Calculations on Zn₄SeS₃ [P-43m, No. 215] with PBEsol yield a lowest zone-centre optic mode frequency (negative when imaginary) of 83.52 cm⁻¹, a one-third of the trace of the high-frequency dielectric tensor of 6.379, a mean long-wavelength refractive index of 2.526 and an optical anisotropy Δn (n_e − n_o) of 0.000.
Calculations on the tantalum niobium nitride Ta₂Nb₃N₅ [P-6m2, No. 187] (-0.75% biaxial strain in the (0001) plane) with r²SCAN yield a lowest zone-centre optic mode frequency (negative when imaginary) of 93.19 cm⁻¹.
With PET-MAD-S 1.6 (machine-learned potential), we obtain for the hafnium niobium nitride Hf₄NbN₅ [I4/mmm, No. 139] a lowest zone-centre optic mode frequency (negative when imaginary) of 56.43 cm⁻¹.
With PBE, we obtain for CuF [P63mc] a lowest zone-centre optic mode frequency (negative when imaginary) of -59.01 cm⁻¹.
With PBEsol, we obtain for the magnesium zinc selenide MgZnSe₂ [R3m, No. 160] a lowest zone-centre optic mode frequency (negative when imaginary) of 50.70 cm⁻¹, a one-third of the trace of the high-frequency dielectric tensor of 6.013 and a mean long-wavelength refractive index of 2.452.
Calculations on Fe₂Pt₂Ni₃ intermetallic [I4/mmm, No. 139] with MACE-MPA-0 (machine-learned potential) yield a lowest zone-centre optic mode frequency (negative when imaginary) of 57.65 cm⁻¹.
Calculations on Au3La [Fm-3m] with vdW-DF-cx yield a lowest zone-centre optic mode frequency (negative when imaginary) of 82.87 cm⁻¹.
Calculations on wurtzite InSb [P63mc] (-1% biaxial strain in the (0001) plane) with PBEsol yield a lowest zone-centre optic mode frequency (negative when imaginary) of 27.04 cm⁻¹.
With PBEsol, we obtain for the hafnium nickel germanide HfNiGe [F-43m, No. 216] (-2% biaxial strain in the (001) plane) a lowest zone-centre optic mode frequency (negative when imaginary) of 190.7 cm⁻¹.
With PET-MAD-S 1.6 (machine-learned potential), we obtain for the barium strontium lead oxide Ba₂SrPbO [P4/mmm, No. 123] (+1.2% biaxial strain in the (001) plane) a lowest zone-centre optic mode frequency (negative when imaginary) of 49.97 cm⁻¹.
Calculations on the indium aluminum antimonide InAlSb₂ [Pmn2₁, No. 31] (+1.5% biaxial strain in the (100) plane, other dimensions held) with PBEsol yield a lowest zone-centre optic mode frequency (negative when imaginary) of 31.23 cm⁻¹.
With PBEsol, we obtain for SiO2 [P6522] (-0.75% uniaxial strain along [0001]) a lowest zone-centre optic mode frequency (negative when imaginary) of -59.28 cm⁻¹, a one-third of the trace of the high-frequency dielectric tensor of 2.007, a mean long-wavelength refractive index of 1.417 and an optical anisotropy Δn (n_e − n_o) of 0.002. When unstrained SiO2 (quartz (amethyst), P3121) is measured, the size of the birefringence is 0.009 (single crystal). When unstrained SiO2 (quartz, P3121) is measured, the refractive index is 1.54 (natural). When unstrained SiO2 (α-quartz, P3121) is measured, the electronic permittivity is 2.4.
Calculations on Pd3Au2CoSn2 [Pmm2] with SevenNet-0 (machine-learned potential) (remark: not the ground state) yield a lowest zone-centre optic mode frequency (negative when imaginary) of 15.46 cm⁻¹.
With PET-OMAD-S (machine-learned potential), we obtain for TaSiC₂ [R3m, No. 160] a lowest zone-centre optic mode frequency (negative when imaginary) of 139.6 cm⁻¹.
With r²SCAN, we obtain for YSc2InN4 [I-4m2] a lowest zone-centre optic mode frequency (negative when imaginary) of 143.7 cm⁻¹.
With PET-OMat-S (machine-learned potential), we obtain for Sr₄GeBr₄ [P-43m, No. 215] (on the lattice of Ca4GeBr4) a lowest zone-centre optic mode frequency (negative when imaginary) of 28.55 cm⁻¹.
With PBEsol, we obtain for the lanthanum yttrium oxide LaYO₃ [P3m1, No. 156] a lowest zone-centre optic mode frequency (negative when imaginary) of 119.6 cm⁻¹ and a one-third of the trace of the high-frequency dielectric tensor of 4.709.
Calculations on Al2PAs [P3m1] with LDA yield a lowest zone-centre optic mode frequency (negative when imaginary) of 49.13 cm⁻¹, a one-third of the trace of the high-frequency dielectric tensor of 8.862, a mean long-wavelength refractive index of 2.977 and an optical anisotropy Δn (n_e − n_o) of -0.001.
With PBEsol, we obtain for CdBe₃SSe₃ [R3m, No. 160] a lowest zone-centre optic mode frequency (negative when imaginary) of 82.33 cm⁻¹, a one-third of the trace of the high-frequency dielectric tensor of 6.347, a mean long-wavelength refractive index of 2.519 and an optical anisotropy Δn (n_e − n_o) of -0.009.
Calculations on Cd2STe [P-4m2] (+1% biaxial strain in the (110) plane) with PET-OMat-S (machine-learned potential) yield a lowest zone-centre optic mode frequency (negative when imaginary) of 41.89 cm⁻¹.
Calculations on wurtzite MgSe (+5.4% shear strain between [0001] and [11-20]) with PBEsol yield a lowest zone-centre optic mode frequency (negative when imaginary) of 53.92 cm⁻¹, a one-third of the trace of the high-frequency dielectric tensor of 4.741 and a mean long-wavelength refractive index of 2.177. Measurements on unstrained MgSe (phase not stated) find a refractive index of 2.44 (at 589 nm). Measurements on unstrained MgSe (rock-salt, Fm-3m) find an electronic permittivity of 5.95.
Calculations on the cadmium zinc sulfide CdZn₃S₄ [P3m1, No. 156] with PET-MAD-S 1.6 (machine-learned potential) yield a lowest zone-centre optic mode frequency (negative when imaginary) of 38.50 cm⁻¹.
With PBE+D3(BJ), we obtain for Mo₂S₃Te [P3m1, No. 156] a lowest zone-centre optic mode frequency (negative when imaginary) of 34.69 cm⁻¹.
With PBE, we obtain for a sheet of MoS2 (on the lattice of MoSe2) a lowest zone-centre optic mode frequency (negative when imaginary) of 261.1 cm⁻¹.